Relaxed structures from a DFT study of interstitial Ag at the Te core of the Frank partial of interstitial type in CdTe (F-43m)

They can include metastable forms and reference structures, such as a clean host or a free molecule. Learned potentials proposed many of the starting structures, and made any amorphous part.

The defect in the dipole's cell (AgCd312Te312, charge +1), relaxed in r2SCAN:
625
Lattice="24.1519 -24.6526 0.0031 23.9229 24.6526 -0.1369 0 0 18.5481" pbc="T T T"
Cd 41.644 2.28 -0.081
Te 33.554 3.319 -0.067
Cd 35.859 5.065 -0.068
Te 28.052 7.087 -0.082
Cd 22.599 8.01 -0.062
Cd 30.728 8.105 -0.11
Te 22.671 10.858 -0.089
Cd 17.397 12.172 -0.063
Cd 27.903 -18.424 -0.014
Te 27.917 -15.61 -0.019
Cd 30.606 -14.768 -0.01
Cd 22.635 -14.657 -0.022
Te 30.633 -11.954 -0.016
Te 22.637 -11.824 -0.024
Cd 33.401 -11.353 -0.017
Cd 25.307 -10.853 -0.021
Te 33.362 -8.504 -0.021
Cd 12.042 -8.148 -0.004
Te 25.346 -8.013 -0.025
Cd 36.138 -7.951 -0.01
Cd 19.935 -7.165 -0.027
Cd 28.052 -7.117 -0.02
Te 12.22 -5.312 0.007
Te 36.086 -5.076 0.029
Te 19.965 -4.302 -0.035
Te 28.111 -4.267 -0.02
Cd 30.853 -3.434 -0.016
Cd 22.645 -3.314 -0.028
Te 22.632 -0.455 -0.037
Te 30.868 -0.548 0.013
Cd 17.024 0.28 0.018
Cd 33.593 0.353 -0.012
Cd 25.356 0.455 -0.021
Te 17.05 3.31 0.028
Te 25.326 3.308 -0.036
Cd 28.051 4.23 -0.046
Cd 19.787 4.256 -0.014
Te 8.93 5.15 -0.038
Te 19.866 7.133 -0.041
Cd 14.676 8.749 -0.009
Te 14.618 11.611 -0.024
Te 11.843 8.481 0.064
Cd 11.624 5.721 0.261
Cd 37.724 1.997 1.037
Cd 40.486 -1.371 2.011
Cd 13.125 -0.342 1.994
Te 7.96 1.546 2.006
Te 43.105 -2.344 2.11
Cd 7.934 -1.24 2.141
Cd 39.949 5.779 2.149
Cd 24.104 23.237 2.141
Te 40.232 -5.809 2.184
Cd 42.981 -5.149 2.167
Te 16.039 -4.685 2.217
Te 40.313 1.411 2.212
Cd 5.279 2.41 2.19
Cd 45.522 2.396 2.156
Cd 32.15 4.28 2.247
Te 37.394 4.518 2.229
Te 32.11 7.184 2.209
Cd 26.682 8.016 2.237
Cd 34.564 8.688 2.156
Te 26.729 10.865 2.212
Te 34.691 11.538 2.174
Cd 21.371 11.858 2.232
Cd 29.397 11.884 2.194
Te 21.404 14.693 2.202
Te 29.447 14.739 2.177
Cd 24.095 15.594 2.189
Cd 16.083 16.03 2.223
Cd 32.026 15.95 2.171
Te 24.098 18.427 2.164
Cd 26.748 19.41 2.168
Te 24.239 -23.245 2.325
Te 21.388 -19.442 2.299
Te 29.194 -19.431 2.287
Cd 24.009 -18.422 2.301
Te 16.005 -16.055 2.304
Te 31.913 -15.752 2.304
Te 23.965 -15.596 2.299
Cd 18.599 -14.888 2.293
Cd 26.622 -14.637 2.307
Te 34.688 -12.363 2.326
Te 18.646 -12.051 2.289
Te 26.637 -11.808 2.301
Cd 13.288 -11.741 2.315
Cd 21.264 -10.926 2.291
Cd 29.339 -10.945 2.306
Te 37.426 -9.053 2.303
Te 13.425 -8.895 2.332
Te 21.313 -8.077 2.287
Te 29.371 -8.109 2.3
Cd 15.953 -7.549 2.266
Cd 32.12 -7.363 2.292
Cd 23.986 -7.084 2.293
Te 8.181 -5.869 2.291
Cd 10.749 -4.627 2.286
Te 32.15 -4.497 2.304
Te 24.033 -4.234 2.287
Cd 18.594 -3.395 2.295
Cd 26.744 -3.322 2.298
Te 2.818 -2.406 2.298
Te 34.908 -0.877 2.346
Te 18.553 -0.507 2.296
Te 26.764 -0.467 2.295
Cd 29.491 0.431 2.327
Cd 21.253 0.475 2.282
Te 21.19 3.336 2.305
Te 29.452 3.297 2.273
Cd 23.931 4.228 2.284
Cd 15.932 4.567 2.339
Cd 7.692 6.103 2.321
Te 23.974 7.079 2.254
Te 15.819 7.485 2.31
Cd 18.594 8.214 2.277
Te 18.636 11.066 2.256
Cd 13.341 12.74 2.295
Cd 34.932 -3.816 2.362
Te 10.696 -1.796 2.417
Cd 10.518 9.469 2.39
Te 12.988 4.52 2.52
Te 12.161 2.013 3.388
Cd 37.074 0.035 4.015
Cd 9.392 2.411 4.249
Te 39.045 -2.048 4.34
Cd 44.375 -1.416 4.438
Te 14.677 -1.026 4.386
Cd 38.912 -4.833 4.506
Cd 14.673 -3.927 4.546
Te 6.787 -2.228 4.539
Te 44.268 1.392 4.455
Te 41.38 5.087 4.475
Te 35.964 7.918 4.473
Cd 30.733 8.108 4.529
Cd 38.488 9.282 4.487
Te 22.687 10.871 4.549
Te 30.767 10.984 4.514
Cd 25.383 11.801 4.531
Cd 33.299 12.324 4.495
Te 25.428 14.645 4.506
Te 17.379 15.007 4.542
Cd 28.089 15.641 4.495
Cd 20.124 15.708 4.52
Te 20.123 18.524 4.485
Te 28.105 18.484 4.477
Cd 22.803 19.412 4.48
Te 22.85 22.239 4.454
Cd 25.584 -22.242 4.597
Te 25.31 -19.42 4.607
Cd 20.068 -18.513 4.615
Cd 27.941 -18.448 4.619
Te 19.998 -15.699 4.613
Te 27.931 -15.629 4.618
Cd 30.62 -14.783 4.634
Cd 22.628 -14.651 4.613
Te 14.693 -12.525 4.623
Te 30.632 -11.965 4.624
Te 22.632 -11.818 4.613
Cd 33.385 -11.308 4.636
Cd 17.249 -11.235 4.607
Cd 25.303 -10.849 4.616
Te 9.507 -9.481 4.626
Te 33.358 -8.47 4.622
Te 17.346 -8.382 4.587
Te 25.345 -8.009 4.614
Cd 36.141 -7.944 4.629
Cd 19.941 -7.18 4.607
Cd 28.051 -7.113 4.618
Cd 6.787 -5.066 4.603
Te 19.986 -4.315 4.602
Te 28.11 -4.264 4.619
Cd 30.853 -3.436 4.624
Cd 22.664 -3.313 4.607
Cd 4.091 -1.378 4.593
Te 22.664 -0.455 4.591
Cd 33.594 0.351 4.626
Cd 17.181 0.455 4.612
Cd 25.383 0.46 4.614
Te 4.097 1.445 4.569
Cd 41.617 2.287 4.551
Te 25.341 3.312 4.598
Te 33.55 3.317 4.572
Cd 28.063 4.235 4.591
Cd 19.787 4.275 4.625
Cd 35.856 5.058 4.569
Te 9.077 5.173 4.586
Te 19.884 7.149 4.593
Te 28.056 7.092 4.556
Cd 22.614 8.022 4.573
Cd 14.678 8.771 4.641
Te 14.623 11.63 4.61
Cd 17.403 12.181 4.575
Cd 12.032 -8.122 4.656
Te 12.133 -5.267 4.681
Te 36.087 -5.068 4.666
Te 30.867 -0.548 4.652
Te 17.033 3.38 4.687
Te 11.859 8.442 4.69
Cd 11.851 5.659 4.984
Ag 10.63 -1.685 5.057
Cd 37.714 1.997 5.698
Cd 40.482 -1.371 6.656
Cd 13.172 -0.902 6.676
Cd 45.536 2.395 6.748
Te 40.233 -5.809 6.824
Cd 42.982 -5.15 6.808
Te 43.1 -2.345 6.755
Cd 8.011 -1.192 6.83
Te 8.229 1.6 6.781
Cd 5.478 2.395 6.849
Cd 39.949 5.784 6.79
Te 32.11 7.183 6.848
Cd 34.565 8.682 6.795
Te 34.689 11.532 6.813
Cd 29.402 11.895 6.831
Te 21.414 14.704 6.839
Te 29.455 14.753 6.816
Cd 24.105 15.602 6.825
Cd 32.036 15.965 6.802
Te 24.111 18.434 6.796
Cd 26.76 19.416 6.787
Cd 24.127 23.231 6.758
Te 24.254 -23.251 6.869
Te 21.392 -19.443 6.925
Cd 24.014 -18.426 6.915
Te 16 -16.049 6.948
Te 31.937 -15.787 6.933
Te 23.964 -15.6 6.926
Cd 18.596 -14.885 6.93
Cd 26.62 -14.638 6.927
Te 18.642 -12.047 6.93
Cd 13.294 -11.769 6.941
Te 26.636 -11.809 6.933
Cd 21.261 -10.924 6.933
Cd 29.338 -10.944 6.939
Te 37.429 -9.051 6.941
Te 21.309 -8.074 6.932
Te 29.369 -8.108 6.938
Cd 15.972 -7.577 6.917
Cd 32.118 -7.363 6.949
Cd 23.983 -7.081 6.932
Te 8.197 -5.844 6.922
Te 16.062 -4.711 6.881
Te 32.147 -4.497 6.947
Te 24.032 -4.23 6.932
Cd 18.612 -3.397 6.918
Cd 26.744 -3.32 6.939
Te 2.848 -2.4 6.903
Te 18.607 -0.503 6.892
Te 26.761 -0.465 6.944
Cd 21.303 0.483 6.91
Te 40.311 1.41 6.855
Te 21.214 3.342 6.926
Te 29.451 3.297 6.914
Cd 23.951 4.239 6.917
Cd 32.149 4.278 6.888
Te 37.393 4.527 6.869
Cd 15.617 4.602 6.945
Te 5.081 5.199 6.919
Cd 7.739 6.051 6.909
Te 23.98 7.089 6.894
Te 15.851 7.509 6.935
Cd 26.687 8.024 6.875
Cd 18.608 8.225 6.91
Te 26.735 10.874 6.851
Te 18.65 11.079 6.89
Cd 21.381 11.869 6.867
Cd 13.345 12.742 6.934
Cd 16.086 16.031 6.861
Te 34.689 -12.344 6.955
Te 13.443 -8.923 6.952
Cd 10.738 -4.553 7.033
Cd 34.93 -3.819 7.003
Te 34.9 -0.881 6.988
Cd 29.49 0.431 6.968
Te 12.864 4.019 7.002
Cd 10.536 9.495 6.979
Te 10.724 -1.744 7.713
Cd 37.069 0.035 8.65
Te 39.034 -2.053 8.979
Te 14.82 -1.022 8.966
Cd 11.872 5.676 8.996
Cd 38.908 -4.839 9.144
Te 6.771 -2.252 9.145
Cd 44.394 -1.416 9.07
Te 4.009 1.438 9.089
Te 44.296 1.392 9.064
Te 41.388 5.083 9.108
Te 35.964 7.921 9.115
Cd 38.485 9.295 9.132
Cd 33.295 12.322 9.133
Te 25.423 14.643 9.146
Cd 28.085 15.635 9.136
Te 20.131 18.526 9.121
Te 28.086 18.477 9.11
Cd 22.812 19.417 9.113
Te 22.873 22.244 9.079
Cd 25.507 -22.236 9.166
Te 25.298 -19.414 9.23
Cd 20.073 -18.512 9.244
Cd 27.929 -18.44 9.22
Te 19.998 -15.698 9.248
Te 27.93 -15.624 9.239
Cd 30.622 -14.784 9.23
Cd 22.631 -14.656 9.243
Te 22.633 -11.822 9.249
Cd 25.303 -10.85 9.249
Te 17.347 -8.387 9.248
Cd 6.765 -5.085 9.227
Te 19.974 -4.302 9.247
Cd 14.695 -3.931 9.224
Cd 22.657 -3.307 9.25
Cd 4.087 -1.38 9.224
Cd 17.297 0.493 9.212
Cd 41.644 2.283 9.178
Te 25.332 3.312 9.243
Te 33.552 3.318 9.212
Te 17.061 3.396 9.203
Cd 28.056 4.233 9.231
Cd 19.813 4.29 9.236
Cd 35.858 5.061 9.212
Te 28.054 7.09 9.195
Te 19.886 7.159 9.233
Cd 22.617 8.026 9.215
Cd 30.73 8.106 9.167
Cd 14.682 8.762 9.234
Te 22.684 10.874 9.19
Te 30.765 10.983 9.151
Te 14.626 11.623 9.249
Cd 25.381 11.801 9.171
Cd 17.404 12.179 9.205
Te 17.38 15.006 9.18
Cd 20.125 15.709 9.157
Te 14.681 -12.511 9.274
Te 30.633 -11.966 9.254
Cd 33.395 -11.344 9.294
Cd 17.246 -11.241 9.253
Te 9.498 -9.484 9.262
Te 33.359 -8.497 9.267
Cd 12.051 -8.2 9.285
Te 25.343 -8.01 9.251
Cd 36.136 -7.952 9.266
Cd 19.937 -7.171 9.251
Cd 28.049 -7.115 9.256
Te 12.201 -5.354 9.307
Te 36.083 -5.076 9.305
Te 28.109 -4.265 9.258
Cd 30.852 -3.433 9.265
Te 30.867 -0.546 9.293
Te 22.639 -0.449 9.257
Cd 33.593 0.352 9.269
Cd 25.364 0.459 9.261
Cd 9.171 2.443 9.336
Te 9.075 5.211 9.253
Te 11.86 8.45 9.274
Cd 37.73 1.993 10.329
Te 11.821 2.015 10.999
Cd 40.483 -1.372 11.285
Cd 13.422 -0.468 11.276
Cd 42.978 -5.153 11.44
Te 43.102 -2.347 11.38
Cd 45.532 2.391 11.375
Cd 39.955 5.779 11.421
Cd 34.564 8.688 11.436
Cd 32.03 15.973 11.444
Te 24.106 18.431 11.434
Cd 26.757 19.416 11.428
Cd 24.135 23.236 11.395
Te 24.252 -23.245 11.487
Cd 24.006 -18.424 11.546
Te 8.187 -5.841 11.55
Te 40.229 -5.82 11.46
Te 2.857 -2.398 11.54
Cd 7.995 -1.344 11.5
Te 7.693 1.44 11.469
Te 40.33 1.411 11.48
Cd 5.049 2.43 11.491
Cd 32.149 4.28 11.526
Te 13.002 4.507 11.45
Te 37.399 4.52 11.506
Cd 7.688 6.12 11.537
Te 23.972 7.079 11.534
Te 32.11 7.184 11.486
Cd 26.681 8.017 11.514
Cd 18.582 8.206 11.55
Te 26.731 10.867 11.489
Te 18.628 11.058 11.529
Te 34.689 11.539 11.453
Cd 21.363 11.855 11.507
Cd 29.398 11.89 11.47
Te 21.402 14.692 11.478
Te 29.453 14.748 11.453
Cd 24.094 15.597 11.463
Cd 16.074 16.018 11.497
Te 21.388 -19.446 11.558
Te 29.181 -19.413 11.552
Te 16.007 -16.055 11.58
Te 31.914 -15.743 11.567
Te 23.965 -15.599 11.559
Cd 18.6 -14.884 11.569
Cd 26.622 -14.639 11.554
Te 34.692 -12.438 11.598
Te 18.643 -12.046 11.575
Te 26.635 -11.81 11.566
Cd 13.288 -11.749 11.602
Cd 21.262 -10.925 11.567
Cd 29.338 -10.949 11.571
Te 37.419 -9.072 11.578
Te 13.425 -8.903 11.63
Te 21.309 -8.075 11.569
Te 29.37 -8.112 11.573
Cd 15.96 -7.569 11.569
Cd 32.12 -7.365 11.581
Cd 23.983 -7.083 11.57
Te 16.051 -4.704 11.559
Cd 10.765 -4.609 11.615
Te 32.149 -4.499 11.584
Te 24.028 -4.232 11.569
Cd 34.931 -3.818 11.64
Cd 18.595 -3.385 11.564
Cd 26.74 -3.322 11.576
Te 34.909 -0.879 11.627
Te 18.528 -0.492 11.584
Te 26.756 -0.467 11.582
Cd 29.484 0.432 11.606
Cd 21.24 0.474 11.576
Te 21.178 3.337 11.57
Te 29.45 3.297 11.552
Cd 23.924 4.228 11.559
Cd 15.949 4.542 11.562
Te 15.808 7.462 11.568
Cd 10.549 9.372 11.644
Cd 13.331 12.721 11.568
Te 10.809 -1.752 11.675
Cd 37.07 0.034 13.304
Te 39.044 -2.052 13.615
Cd 44.381 -1.413 13.699
Te 44.302 1.396 13.701
Te 41.386 5.085 13.746
Te 35.967 7.916 13.75
Te 28.078 18.463 13.748
Cd 22.798 19.411 13.747
Te 22.859 22.242 13.702
Cd 25.392 -22.238 13.848
Cd 38.912 -4.837 13.78
Te 6.775 -2.298 13.842
Te 14.523 -0.974 13.797
Te 3.874 1.417 13.826
Cd 41.649 2.286 13.809
Te 33.553 3.316 13.848
Cd 35.862 5.054 13.848
Te 28.052 7.088 13.832
Cd 22.597 8.01 13.849
Cd 30.729 8.108 13.804
Cd 38.492 9.28 13.766
Te 22.673 10.859 13.825
Te 30.767 10.985 13.788
Cd 25.37 11.789 13.806
Cd 17.364 12.144 13.845
Cd 33.294 12.338 13.769
Te 25.413 14.632 13.782
Te 17.358 14.975 13.816
Cd 28.075 15.622 13.772
Cd 20.102 15.694 13.792
Te 20.118 18.513 13.756
Te 25.27 -19.411 13.874
Cd 20.073 -18.515 13.879
Cd 27.898 -18.427 13.87
Te 20.004 -15.701 13.883
Te 27.914 -15.613 13.881
Cd 30.603 -14.774 13.884
Cd 22.635 -14.654 13.879
Te 14.697 -12.527 13.906
Te 30.633 -11.958 13.891
Te 22.634 -11.821 13.885
Cd 33.402 -11.352 13.903
Cd 17.248 -11.225 13.896
Cd 25.305 -10.853 13.886
Te 9.501 -9.466 13.9
Te 33.362 -8.505 13.894
Te 17.34 -8.372 13.899
Cd 12.019 -8.09 13.94
Te 25.344 -8.013 13.887
Cd 36.138 -7.955 13.902
Cd 19.933 -7.17 13.886
Cd 28.05 -7.117 13.89
Cd 6.768 -5.123 13.885
Te 36.087 -5.079 13.94
Te 19.969 -4.304 13.884
Te 28.108 -4.267 13.894
Cd 14.649 -3.822 13.854
Cd 30.85 -3.436 13.9
Cd 22.649 -3.312 13.888
Cd 4.102 -1.398 13.869
Te 22.632 -0.454 13.89
Te 30.864 -0.549 13.928
Cd 17.08 0.379 13.912
Cd 33.59 0.35 13.901
Cd 25.357 0.456 13.896
Cd 8.803 2.302 13.868
Te 17.008 3.347 13.933
Te 25.326 3.309 13.876
Cd 28.051 4.231 13.866
Cd 19.776 4.258 13.895
Te 8.893 5.116 13.871
Cd 11.683 5.347 13.947
Te 19.862 7.134 13.869
Te 11.821 8.219 13.932
Cd 14.614 8.704 13.886
Te 14.585 11.564 13.884
Te 12.127 -5.241 13.988
Te 11.592 1.86 14.072
Cd 11.532 -1.005 14.279
Cd 37.743 1.989 14.985
Cd 40.492 -1.372 15.923
Te 43.112 -2.345 16.022
Cd 45.493 2.392 16.04
Cd 24.1 23.233 16.025
Te 40.232 -5.819 16.096
Cd 42.981 -5.151 16.078
Te 40.349 1.412 16.119
Te 37.403 4.522 16.144
Cd 39.959 5.779 16.064
Te 32.11 7.184 16.121
Cd 26.675 8.012 16.149
Cd 34.563 8.689 16.066
Te 26.727 10.862 16.124
Te 34.689 11.539 16.083
Cd 21.36 11.853 16.141
Cd 29.394 11.886 16.106
Te 21.395 14.688 16.111
Te 29.448 14.742 16.091
Cd 24.086 15.593 16.097
Cd 16.076 16.019 16.133
Cd 32.028 15.962 16.086
Te 24.091 18.425 16.069
Cd 26.745 19.401 16.065
Te 24.207 -23.249 16.188
Te 21.377 -19.444 16.202
Te 29.163 -19.392 16.202
Cd 23.994 -18.419 16.194
Te 16.009 -16.055 16.222
Te 31.912 -15.727 16.212
Te 23.96 -15.595 16.202
Cd 18.605 -14.89 16.204
Cd 26.617 -14.636 16.205
Te 34.693 -12.43 16.216
Te 18.65 -12.054 16.207
Te 26.635 -11.808 16.206
Cd 13.291 -11.75 16.214
Cd 21.266 -10.924 16.206
Cd 29.338 -10.946 16.21
Te 37.421 -9.072 16.214
Te 13.441 -8.906 16.225
Te 21.31 -8.075 16.204
Te 29.37 -8.111 16.209
Cd 15.947 -7.502 16.209
Cd 32.121 -7.372 16.211
Cd 23.984 -7.085 16.205
Te 8.182 -5.855 16.215
Te 16.002 -4.645 16.202
Te 32.148 -4.505 16.216
Te 24.029 -4.234 16.204
Cd 18.567 -3.392 16.193
Cd 26.74 -3.323 16.211
Te 2.814 -2.414 16.16
Cd 8.043 -1.422 16.195
Te 18.511 -0.506 16.216
Te 26.756 -0.468 16.214
Cd 29.484 0.431 16.24
Cd 21.215 0.461 16.199
Te 7.58 1.372 16.156
Cd 4.997 2.457 16.179
Te 21.18 3.326 16.208
Te 29.448 3.296 16.186
Cd 23.923 4.223 16.193
Cd 32.147 4.279 16.16
Cd 7.673 6.142 16.181
Te 23.965 7.074 16.167
Te 15.81 7.474 16.214
Cd 18.587 8.206 16.19
Cd 10.549 9.384 16.215
Te 18.625 11.057 16.164
Cd 13.334 12.721 16.205
Cd 10.694 -4.477 16.325
Cd 34.929 -3.826 16.274
Te 34.898 -0.888 16.258
Cd 15.895 4.564 16.297
Te 12.939 4.57 16.505
Te 10.743 -1.683 16.797
Te 11.932 2.003 16.992
Cd 37.07 0.029 17.913
Cd 9.253 2.391 18.129
Te 39.043 -2.05 18.247
Te 14.477 -0.851 18.212
Cd 44.391 -1.414 18.345
Cd 38.911 -4.836 18.413
Te 44.299 1.395 18.377
Te 41.388 5.08 18.389
Te 35.965 7.924 18.383
Cd 38.487 9.297 18.401
Te 30.766 10.981 18.423
Cd 25.367 11.784 18.441
Cd 33.296 12.326 18.404
Te 25.404 14.626 18.416
Cd 28.065 15.611 18.407
Cd 20.119 15.706 18.431
Te 28.049 18.448 18.392
Te 20.126 18.523 18.395
Cd 22.807 19.416 18.392
Te 22.869 22.245 18.359
Cd 25.39 -22.223 18.529
Te 25.271 -19.4 18.518
Cd 20.073 -18.515 18.529
Te 20.003 -15.702 18.525
Te 14.682 -12.509 18.54
Cd 17.245 -11.234 18.519
Te 9.505 -9.482 18.538
Te 17.346 -8.382 18.506
Cd 6.735 -5.139 18.528
Cd 14.629 -3.663 18.51
Te 6.642 -2.323 18.476
Cd 3.997 -1.393 18.498
Te 3.865 1.422 18.52
Te 17.374 14.999 18.454
